Simulation summary

FePt3B4 in Pm was studied in optB88-vdW, where its electronic DOS in a window of about ±0.2 eV centered on the Fermi energy equals 0.344 states/eV per atom, its DOS spin polarization near E_F equals -0.35 % and its maximum local spin moment equals 0.761 μB.